First-principles data

Compound & Space group & Case & Method & Remark & Result & lab value \\
\hline
In3NPAs & Imm2 & - & hybrid DFT (HSE06) & - & theoretical band gap 0.0 eV & - \\
NiB (nickel monoboride) & Cmcm, #63 & - & DFT (r2SCAN) & - & lattice constant a 2.918 Å; lattice constant b 7.307 Å; lattice constant c 2.963 Å; density 7.307 g/cm³; mean distance to the nearest neighbour 1.934 Å & a = 2.93 Å (oC8, on the paper's own axes), density 7.13 g/cm³ (CrB type) \\
PdRh3Co6 & Amm2 & - & BEEF-vdW & doubtful: it includes the strain energy of another functional's geometry & formation energy 0.1 eV per atom & - \\
Ga$_{12}$Ru$_3$Fe & Amm2, #38 & +1.2% isotropic strain within the (001) plane & DFT (r2SCAN) & without LO-TO splitting & highest zone-center phonon 333 cm⁻¹ & - \\
CuV$_5$ & Cmmm, #65 & - & r2SCAN+D3(BJ)-ATM & - & formation energy 0.1 eV per atom & - \\
Zn$_2$Ba$_2$AsSbF$_2$ & P4mm, #99 & [100] axis strained uniaxially by -1.5% & hybrid DFT (HSE06) & - & volume 23 Å³ per atom & - \\
Sc2GaAl & Pmma & - & hybrid DFT (HSE06) & doubtful: it includes the strain energy of another functional's geometry & formation energy -0.6 eV per atom & - \\
ScHfN2 & R-3m & - & DFT-LDA & - & density of states within about 0.2 eV of the Fermi level 0.230 states/eV per atom; mean Fermi velocity 8.547 10⁵ m/s & - \\